DFT results

DFT (PBEsol) gives HfTa2Ge2 [P4/mbm, No. 127] a density of electronic states g(E) within roughly 0.2 eV on either side of the Fermi level of 0.259 states/eV per atom, a G_VRH of 108.1 GPa, a Young's modulus (Voigt–Reuss–Hill average) of 271.6 GPa, an elastic modulus C11 of 333.1 GPa, an elastic modulus C12 of 96.04 GPa and an elastic modulus C13 of 130.6 GPa.
HSE06 hybrid DFT gives the (0001) surface plane of Ag8Cu [P-31m, No. 162] (13.9 Å slab) a density of electronic states g(E) within roughly 0.2 eV on either side of the Fermi level of 0.280 states/eV per atom.
DFT (PBEsol) predicts that the (010) surface plane of Zr2CoNi [P21/m, No. 11] (4.0 Å slab) has a density of electronic states g(E) within roughly 0.2 eV on either side of the Fermi level of 1.099 states/eV per atom.
r2SCAN meta-GGA predicts that WMoIrAg [Pmm2, No. 25] has a density of electronic states g(E) within roughly 0.2 eV on either side of the Fermi level of 0.742 states/eV per atom.
HSE06 hybrid DFT predicts that the (110) surface plane of Sc4WRu5 [P4/mmm, No. 123] (8.9 Å slab) has a density of electronic states g(E) within roughly 0.2 eV on either side of the Fermi level of 0.501 states/eV per atom.
DFT (PBEsol) gives the (10-10) surface plane of Ti3Co2Ga3 [P-62m, No. 189] (22.8 Å slab) a density of electronic states g(E) within roughly 0.2 eV on either side of the Fermi level of 0.674 states/eV per atom.
r2SCAN+rVV10 gives NiFe2Se4 [C2/m, No. 12] (remark: doubtful) a density of electronic states g(E) within roughly 0.2 eV on either side of the Fermi level of 0.634 states/eV per atom, a spin polarization ratio near the Fermi energy of 0.48 % and a largest single-site spin moment (m_max) of 3.010 Bohr magnetons.
r2SCAN meta-GGA gives a slab cut parallel to the (10-11) plane of Mn3Sn2 (t ≈ 9 Å, outermost Sn atoms replaced with Pb) (remark: doubtful: the result may owe much to the strain of another method's geometry) a density of electronic states g(E) within roughly 0.2 eV on either side of the Fermi level of 0.798 states/eV per atom, a spin polarization ratio near the Fermi energy of -15.77 % and a largest single-site spin moment (m_max) of 3.034 Bohr magnetons.
DFT (PBEsol) gives the (10-10) surface plane of Sc3Zn4Si2 [P-62m, No. 189] (5.6 Å slab) a density of electronic states g(E) within roughly 0.2 eV on either side of the Fermi level of 0.493 states/eV per atom.
DFT (PBEsol) predicts that the (10-10) surface plane of HfPdSi [P-62m, No. 189] (13.2 Å slab) has a density of electronic states g(E) within roughly 0.2 eV on either side of the Fermi level of 0.349 states/eV per atom.
r2SCAN meta-GGA predicts that the (100) surface plane of ReGa3 [P42/mnm, No. 136] (12.9 Å slab) has a density of electronic states g(E) within roughly 0.2 eV on either side of the Fermi level of 0.485 states/eV per atom.
HSE06 hybrid DFT gives the (110) surface plane of Fe5CoNi4 [P4/mmm, No. 123] (7.0 Å slab) a density of electronic states g(E) within roughly 0.2 eV on either side of the Fermi level of 0.272 states/eV per atom, a spin polarization ratio near the Fermi energy of -15.13 % and a largest single-site spin moment (m_max) of 3.414 Bohr magnetons.
DFT (PBEsol) predicts that the (10-10) surface of V4In2CN [P-3m1] (5.2 Å film) has a density of electronic states g(E) within roughly 0.2 eV on either side of the Fermi level of 0.892 states/eV per atom, a spin polarization ratio near the Fermi energy of 12.45 % and a largest single-site spin moment (m_max) of 1.055 Bohr magnetons.
HSE06 hybrid DFT predicts that the (100) surface plane of Mg4Zr5 [I4/mmm, No. 139] (9.4 Å slab) has a density of electronic states g(E) within roughly 0.2 eV on either side of the Fermi level of 0.761 states/eV per atom.
r2SCAN+rVV10 gives CoAl6Ge2 [P-62m, No. 189] a density of electronic states g(E) within roughly 0.2 eV on either side of the Fermi level of 0.191 states/eV per atom.
PBEsol+D3(BJ)-ATM+SOC gives the (001) surface plane of UMoC2 [Pnma, No. 62] (11.0 Å slab) a density of electronic states g(E) within roughly 0.2 eV on either side of the Fermi level of 1.330 states/eV per atom.